Computed values

(001) Sc<sub>2</sub>MoO<sub>6</sub> surface (space group #136), 13.9 Å thin film
functional: SCAN+rVV10
ionization potential: 4.61 eV

TiNi<sub>3</sub>Si<sub>4</sub> (space group #26), antimony-for-silicon substitution (site 3 of 4), Sb doping level: 12.5%
functional: vdW-DF-cx
density of states within about 0.4 eV of the Fermi level: 0.457 states/eV per atom

(100) LaAuAgGe<sub>2</sub> surface (space group #119), 6.5 Å thin film
functional: r2SCAN
mean distance to the nearest neighbour: 2.679 Å
distance between the film's outermost nuclei: 4.930 Å
shortest distance between two atoms: 2.467 Å

(010) dithallium tritelluride surface (space group #15), 12.9 Å thin film
functional: MACE-MPA-0 (machine-learned potential)
surface energy: 0.14 J/m²